Task: estimate the r2SCAN meta-GGA result for the copper mercury oxide Cu2HgO4 (space group No. 88).
Answer: mean Bader charge (Cu) 1.27 e, mean Bader charge (Hg) 1.18 e and mean Bader charge (O) -0.93 e

Task: estimate the r2SCAN meta-GGA result for Nb7O13 (space group P-1).
Answer: mean Bader charge (Nb) 2.32 e and mean Bader charge (O) -1.25 e

Q: What does r2SCAN meta-GGA give for AgAu4Ge (space group Amm2)?
A: The mean Bader charge (Ag) is 0.26 e, the mean Bader charge (Au) is -0.17 e and the mean Bader charge (Ge) is 0.41 e.

Task: estimate the r2SCAN meta-GGA result for the titanium chromium arsenide TiCrAs (space group No. 62).
Answer: mean Bader charge (Ti) 1.26 e, mean Bader charge (Cr) 0.41 e and mean Bader charge (As) -1.67 e

Q: What does r2SCAN+U give for CuO12P2Rb2V2 (space group No. 14)?
A: The mean Bader charge (Rb) is 0.91 e, the mean Bader charge (Cu) is 1.29 e, the mean Bader charge (V) is 2.28 e, the mean Bader charge (P) is 3.88 e and the mean Bader charge (O) is -1.29 e.

Q: What does r2SCAN meta-GGA give for Sr3Pt8Bi (space group R3m)?
A: The mean Bader charge (Sr) is 1.39 e, the mean Bader charge (Pt) is -0.59 e and the mean Bader charge (Bi) is 0.57 e.

Q: What does r2SCAN meta-GGA give for intermetallic Y3Mg3CuZn2 (space group No. 189)?
A: The mean Bader charge (Y) is 1.49 e, the mean Bader charge (Mg) is 1.22 e, the mean Bader charge (Cu) is -3.14 e and the mean Bader charge (Zn) is -2.49 e.

Q: What does r2SCAN meta-GGA give for the scandium rhodium antimonide ScRh2Sb (space group No. 225)?
A: The mean Bader charge (Sc) is 1.58 e, the mean Bader charge (Rh) is -0.85 e and the mean Bader charge (Sb) is 0.12 e.

Q: What does r2SCAN meta-GGA give for AlEuO6Te (space group No. 149)?
A: The mean Bader charge (Eu) is 2.24 e, the mean Bader charge (Al) is 2.59 e, the mean Bader charge (Te) is 3.46 e and the mean Bader charge (O) is -1.38 e.

Q: What does r2SCAN meta-GGA give for the ytterbium copper germanide Yb3Cu4Ge4 (space group No. 71)?
A: The mean Bader charge (Yb) is 1.44 e, the mean Bader charge (Cu) is -0.22 e and the mean Bader charge (Ge) is -0.86 e.

Q: What does r2SCAN+rVV10 give for Ba3Bi2 (space group P-3m1)?
A: The mean Bader charge (Ba) is 1.24 e and the mean Bader charge (Bi) is -1.86 e.

Q: What does r2SCAN meta-GGA give for Al2S3 (aluminum sulfide) (space group No. 12)?
A: The mean Bader charge (Al) is 2.36 e and the mean Bader charge (S) is -1.57 e.

Task: estimate the r2SCAN+U result for SrMn2CrF8 (space group Cmmm).
Answer: mean Bader charge (Sr) 1.72 e, mean Bader charge (Mn) 1.65 e, mean Bader charge (Cr) 1.62 e and mean Bader charge (F) -0.83 e

Task: estimate the r2SCAN meta-GGA result for intermetallic Ba2MgIn3 (space group No. 69).
Answer: mean Bader charge (Ba) 1.18 e, mean Bader charge (Mg) 1.03 e and mean Bader charge (In) -1.13 e

Task: estimate the r2SCAN meta-GGA result for intermetallic Ti2Pd3Cu (space group No. 99).
Answer: mean Bader charge (Ti) 1.53 e, mean Bader charge (Pd) -0.89 e and mean Bader charge (Cu) -0.37 e

Q: What does r2SCAN meta-GGA give for PtAuAl2 (space group P4mm)?
A: The mean Bader charge (Pt) is -2.19 e, the mean Bader charge (Au) is -1.82 e and the mean Bader charge (Al) is 2.01 e.

Task: estimate the r2SCAN meta-GGA result for CsO8Se2Y (space group No. 147).
Answer: mean Bader charge (Cs) 0.92 e, mean Bader charge (Y) 2.37 e, mean Bader charge (Se) 3.03 e and mean Bader charge (O) -1.17 e

Q: What does r2SCAN meta-GGA give for Co4GeLa2Si3 (space group No. 99)?
A: The mean Bader charge (La) is 1.53 e, the mean Bader charge (Co) is -0.45 e, the mean Bader charge (Ge) is -0.54 e and the mean Bader charge (Si) is -0.24 e.

Q: What does r2SCAN meta-GGA give for cubic rubidium cadmium fluoride?
A: The mean Bader charge (Rb) is 0.91 e, the mean Bader charge (Cd) is 1.50 e and the mean Bader charge (F) is -0.80 e.

Task: estimate the r2SCAN meta-GGA result for the hafnium chromium phosphide HfCr5P3 (space group No. 11).
Answer: mean Bader charge (Hf) 1.69 e, mean Bader charge (Cr) 0.64 e and mean Bader charge (P) -1.62 e

Q: What does r2SCAN+rVV10 give for the rubidium silver palladium chloride Rb3Ag2PdCl9 (space group No. 164)?
A: The mean Bader charge (Rb) is 0.88 e, the mean Bader charge (Ag) is 0.77 e, the mean Bader charge (Pd) is 0.89 e and the mean Bader charge (Cl) is -0.57 e.

Q: What does r2SCAN meta-GGA give for Ta2Ni3Al (space group P63/mmc)?
A: The mean Bader charge (Ta) is 0.83 e, the mean Bader charge (Ni) is -1.11 e and the mean Bader charge (Al) is 1.67 e.

Task: estimate the r2SCAN+rVV10 result for AgCeSSe2Sr (space group No. 63).
Answer: mean Bader charge (Ag) 0.16 e, mean Bader charge (Sr) 1.55 e, mean Bader charge (Ce) 1.79 e, mean Bader charge (Se) -1.16 e and mean Bader charge (S) -1.19 e

Task: estimate the r2SCAN meta-GGA result for Cs2KIn3F12 (space group R-3m).
Answer: mean Bader charge (Cs) 0.95 e, mean Bader charge (K) 0.91 e, mean Bader charge (In) 2.20 e and mean Bader charge (F) -0.78 e

Task: estimate the r2SCAN meta-GGA result for YIrPdSi2 (space group I-4m2).
Answer: mean Bader charge (Y) 1.78 e, mean Bader charge (Ir) -1.60 e, mean Bader charge (Pd) -0.79 e and mean Bader charge (Si) 0.31 e

Q: What does r2SCAN+rVV10 give for W2MoTe2S4 (space group P-6m2)?
A: The mean Bader charge (W) is 1.49 e, the mean Bader charge (Mo) is 0.58 e, the mean Bader charge (Te) is -0.27 e and the mean Bader charge (S) is -0.76 e.

Task: estimate the r2SCAN+U result for FMn3O5 (space group No. 10).
Answer: mean Bader charge (Mn) 2.00 e, mean Bader charge (O) -1.05 e and mean Bader charge (F) -0.74 e

Task: estimate the r2SCAN meta-GGA result for intermetallic Pt2ZrIn (space group No. 225).
Answer: mean Bader charge (Pt) -1.27 e, mean Bader charge (Zr) 1.85 e and mean Bader charge (In) 0.69 e

Q: What does r2SCAN meta-GGA give for intermetallic LaIrAuGa2 (space group No. 129)?
A: The mean Bader charge (La) is 1.65 e, the mean Bader charge (Ir) is -1.53 e, the mean Bader charge (Au) is -0.82 e and the mean Bader charge (Ga) is 0.35 e.

Task: estimate the r2SCAN meta-GGA result for intermetallic Fe4Pd15Sn (space group No. 123).
Answer: mean Bader charge (Fe) 0.85 e, mean Bader charge (Pd) -0.28 e and mean Bader charge (Sn) 0.87 e

Task: estimate the r2SCAN meta-GGA result for Cr2ZnC (space group P63/mmc).
Answer: mean Bader charge (Cr) 0.93 e, mean Bader charge (Zn) -0.32 e and mean Bader charge (C) -1.54 e

Task: estimate the r2SCAN meta-GGA result for B4CaS7 (space group No. 31).
Answer: mean Bader charge (Ca) 1.60 e, mean Bader charge (B) 1.63 e and mean Bader charge (S) -1.16 e